First-principles data

compound & case & method & remark & decadic logarithm of the reactive sticking coefficient at 300 °C in the absence of blocking by the layer \\
\hline
the reaction Ni(acac)2* → Ni(acac)* + acac* on Al/Ni-terminated NiAl(110) precovered with 2.4 CH3 per nm² & 1.64 nm² cell, acac: acetylacetonate & harmonic transition-state theory on RPBE//rev-vdW-DF2 & any barrier to entering the layer is left out; only an estimate, as no saddle converged; may be too fast, as any rise to the separated fragments isn't counted & -17.9 \\